Simulation summary

1. LiGaGe (#216): GGA-PBE density 4.52 g/cc, cohesive energy Ec 2.94 eV/atom, electronic DOS g(EF) 0.02 per eV per atom [observed: LiGaGe (hexagonal, P63mc): density = 4.84 g/cm³ (from lattice constants)]
2. PrCuTe2 (#14): GGA-PBE density 6.85 g/cc, E_hull (compound itself excluded from the hull) 33 meV per atom
3. CrSbF8 (#63): r2SCAN+U density 3.71 g/cc, E_hull (compound itself excluded from the hull) 17 meV per atom
4. Rb2TiO3 (#63), spin polarization neglected: r2SCAN+U density 3.52 g/cc
5. K2C3O7 (#4): r²SCAN density 2.09 g/cc, cohesive energy Ec 5.35 eV/atom
6. ZnWMoO7 (#11): r²SCAN density 6.32 g/cc, E_hull (compound itself excluded from the hull) 84 meV per atom, cohesive energy Ec 5.53 eV/atom
7. ScTiSi (#129): r²SCAN density 3.68 g/cc, E_hull (compound itself excluded from the hull) -21 meV per atom, cohesive energy Ec 5.20 eV/atom, electronic DOS g(EF) 0.60 per eV per atom
8. LiCu3Se3 (#12): r2SCAN+rVV10 density 5.54 g/cc, cohesive energy Ec 3.57 eV/atom, electronic DOS g(EF) 0.466 per eV per atom